Simulation summary

tetragonal NaMgAsO4 in I-4, no. 82, Ge_As, on 1 of 5 sublattice sites by r2SCAN meta-GGA => calculated largest eigenvalue gap in the neighborhood of the Fermi level 4.104 eV, calculated energy gap between occupied and unoccupied states 0.000 eV
trigonal Ba3SrTa2O9 in P-3m1, no. 164 by HISS => calculated largest eigenvalue gap in the neighborhood of the Fermi level 5.815 eV, calculated energy gap between occupied and unoccupied states 5.815 eV